Pd-for-Ti substitution in amorphous Ti35Al15N50 (average over sites) was studied in RPBE on r2SCAN geometries (remark: not checked against measurements; a learned potential made the glass; some hops end in hardly any well; sites were chosen for an easy hop of the host's atom), where its E_m into a neighbouring V_Ti equals 0.57 eV.

Within PBEsol on r2SCAN geometries, Li-for-Ti substitution in amorphous Ti42Si8N50 (average over sites) (remark: not checked against measurements; a learned potential made the glass; sites were chosen for an easy hop of the host's atom) is found to have an E_m into a neighbouring V_Ti of 0.21 eV.

Zn-for-Ti substitution in amorphous Ti38B25N37 (average over sites) was studied in DFT-r2SCAN (remark: not checked against measurements; a learned potential made the glass; only 2 sites gave a value; sites were chosen for an easy hop of the host's atom), where its E_m into a neighbouring V_Ti equals 0.14 eV and its ΔQ relative to Ti self-diffusion (ΔE_m − E_b, vacancy mechanism, E_b > 0 for attraction) equals -1.02 eV.

Sb-for-Ti substitution in amorphous TiB2 (average over sites) was studied in PBEsol on r2SCAN geometries (remark: not checked against measurements; a learned potential made the glass; other atoms move most in some hops; some hops end in hardly any well; sites were chosen for an easy hop of the host's atom), where its E_m into a neighbouring V_Ti equals 0.86 eV.